Calculated properties

Formula, Space group, System, Method, Result
CaPtGe, P2_1/c, "(001) surface plane, t_film = 13.9 Å", GGA-PBEsol, density of states N(E) averaged over approximately EF ± 0.2 eV 0.537 states/eV per atom
VNi2Ga, I4/mmm, -, GGA-PBEsol, Debye temperature ΘD from the average sound velocity 342.5 K
HfV3C4, R-3m, "(11-20) surface, 6.0 Å film", GGA-PBEsol, surface energy σ 3.27 J/m^2
In3AlN4, R-3m, "(11-20) surface plane, t_film = 8.0 Å", PBEsol+D3, calculated band gap 0.00 eV